DFT results

Compound & Space group & System & Theory & E$_{f}$(V_O) at E$_{F}$ = E$_{VBM}$ + E$_{g}$/2 in the O-poor limit [eV] \\
\hline
Sn$_{2}$TiO$_{6}$ & Pbcn & oxygen vacancy & the study of a defect (r2SCAN, against HSE06's band edges) & 0.45 \\
ZrCa$_{2}$O$_{4}$ & Pbam & oxygen vacancy & the study of a defect (r2SCAN, against HSE06's band edges) & -0.64 \\
ULi$_{4}$O$_{5}$ & I4/m & oxygen vacancy & the study of a defect (r2SCAN, against HSE06's band edges) & 0.55 \\
2H-copper scandium oxide & - & oxygen vacancy & the study of a defect (r2SCAN, against HSE06's band edges) & 4.07 \\
TiCaBaO$_{4}$ & P2$_{1}$/c & oxygen vacancy & the study of a defect (r2SCAN, against HSE06's band edges) & -0.87 \\
ilmenite-type MgGeO3 & R-3 & O vacancy & the study of a defect (r2SCAN, against HSE06's band edges) & 2.11 \\
cubic barium zirconium oxide & Pm$\bar{3}$m & oxygen vacancy & the study of a defect (r2SCAN, against HSE06's band edges) & -1.95 \\
MgSc2O4 & Fd-3m & O vacancy & the study of a defect (r2SCAN, against HSE06's band edges) & -0.43 \\
lanthanum strontium aluminate & I4mm & oxygen vacancy & the study of a defect (r2SCAN, against HSE06's band edges) & -1.59 \\
yttrium indate & P6$_{3}$cm & oxygen vacancy & the study of a defect (r2SCAN, against HSE06's band edges) & -0.27 \\
scandium orthoaluminate & P6$_{3}$cm & oxygen vacancy & the study of a defect (r2SCAN, against HSE06's band edges) & 0.14 \\
TiSc$_{2}$O$_{5}$ & Cmcm & oxygen vacancy & the study of a defect (r2SCAN, against HSE06's band edges) & -0.49 \\
HfThO$_{4}$ & I4$_{1}$/a & oxygen vacancy & the study of a defect (r2SCAN, against HSE06's band edges) & -0.63 \\